DFT results

monoclinic LiV<sub>2</sub>Se<sub>4</sub> (C2/m) / r2SCAN meta-GGA / saturation magnetization 0.25 T / spin polarization of the density of states at the Fermi level 90 %
NiAuZn6 (P4/mmm) / r2SCAN meta-GGA (remark: metallic, and in good metals electrons carry most of the heat) / bulk/shear modulus ratio 3.25 / speed of longitudinal sound waves 4.24 km/s / S-wave velocity V<sub>S</sub> 1.98 km/s / Debye sound velocity v<sub>D</sub> 2.23 km/s / Θ<sub>D</sub> 277 K / minimum lattice thermal conductivity κ<sub>min</sub> 0.80 W m⁻¹ K⁻¹
tetragonal NdCr<sub>2</sub>Si<sub>2</sub> (I4/mmm) / r2SCAN meta-GGA / maximum sphere-projected spin moment m<sub>s</sub> without 4f moments 3.04 μB
orthorhombic FeIr<sub>3</sub> (Pmmm), Ir-193 Moessbauer spectrometry / r2SCAN meta-GGA / average Mössbauer isomer shift (IS) referenced to iridium metal 0.31 mm/s
tetragonal HfNiRhZn (I-4m2) / r2SCAN meta-GGA / B<sub>0</sub> 183 GPa
tetragonal SrAl<sub>2</sub>Sn<sub>2</sub> (I4/mmm) / r2SCAN meta-GGA / L* 81 / a* (CIELAB colour) -3 / b* coordinate in CIELAB colour space -3 / C*<sub>ab</sub> 4
Ba2Pd3Ga4Ge (P-4m2) / r2SCAN meta-GGA / PDOS(E<sub>F</sub>) of barium 5d orbitals per eV per atom of Ba 0.56 / PDOS(E<sub>F</sub>) of palladium 4d orbitals per eV per atom of Pd 0.22 / PDOS(E<sub>F</sub>) of gallium 4s orbitals per eV per atom of Ga 0.066 / PDOS(E<sub>F</sub>) of gallium 4p orbitals per eV per atom of Ga 0.60 / PDOS(E<sub>F</sub>) of germanium 4s orbitals per eV per atom of Ge 0.074 / PDOS(E<sub>F</sub>) of germanium 4p orbitals per eV per atom of Ge 0.25
monoclinic Sr<sub>4</sub>Pd<sub>2</sub>Ga<sub>3</sub> (C2/m) / r2SCAN meta-GGA / mean net atomic charge of Sr from Bader analysis 1.13 e / mean net atomic charge of Pd from Bader analysis -1.24 e / mean net atomic charge of Ga from Bader analysis -0.68 e
tetragonal LaMgSn<sub>6</sub> (P4/mmm) / r2SCAN meta-GGA / N(E<sub>F</sub>) with SOC 0.50 per eV per atom
orthorhombic UCm<sub>2</sub>N<sub>4</sub> (Pbam) / r2SCAN meta-GGA / net magnetisation 0.00 μB per formula unit
monoclinic Li<sub>2</sub>Co(CO<sub>3</sub>)(SO<sub>4</sub>) (P2<sub>1</sub>/m) / r2SCAN+U / number of 3d electrons per cobalt atom in filled states 7.2 / mean energy of the filled cobalt 3d states measured from the valence band edge -2.33 eV / number of 2p electrons per carbon atom in filled states 1.4 / mean energy of the filled carbon 2p states measured from the valence band edge -6.16 eV / number of 3p electrons per sulfur atom in filled states 1.2 / mean energy of the filled sulfur 3p states measured from the valence band edge -7.14 eV
Lu3Rh9Sn3Si2 (P-62m) / r2SCAN meta-GGA / Rh–Si nearest-neighbor distance 2.38 Å / Rh–Sn nearest-neighbor distance 2.69 Å / Lu–Rh nearest-neighbor distance 2.85 Å
orthorhombic Sc<sub>5</sub>As<sub>2</sub>P<sub>2</sub> (Cmce) / r2SCAN meta-GGA / elastic stiffness constant C<sub>11</sub> 215 GPa / elastic stiffness constant C<sub>12</sub> 51.4 GPa / elastic stiffness constant C<sub>13</sub> 54.8 GPa / elastic stiffness constant C<sub>22</sub> 167 GPa / elastic stiffness constant C<sub>23</sub> 36.9 GPa / elastic stiffness constant C<sub>33</sub> 170 GPa
LiBaAcO3 (Cmcm) / r2SCAN+SOC / valence-band spin splitting 0.00 meV / linear-in-k valence-band spin-splitting parameter 0.00 eV Å / CB spin splitting 0.00 meV / conduction-band spin-splitting constant α 0.00 eV Å
monoclinic Sr<sub>2</sub>Rh<sub>2</sub>P (C2/c) / r2SCAN meta-GGA (remark: metallic, and in good metals electrons carry most of the heat) / bulk/shear modulus ratio 2.45 / speed of longitudinal sound waves 3.98 km/s / S-wave velocity V<sub>S</sub> 2.05 km/s / Debye sound velocity v<sub>D</sub> 2.29 km/s / Θ<sub>D</sub> 244 K / minimum lattice thermal conductivity κ<sub>min</sub> 0.57 W m⁻¹ K⁻¹
B6 Na2 O11 Zn1 (C2/c, No. 15) / r2SCAN meta-GGA / B–O nearest-neighbor distance 1.34 Å / Zn–O nearest-neighbor distance 1.87 Å / Na–O nearest-neighbor distance 2.39 Å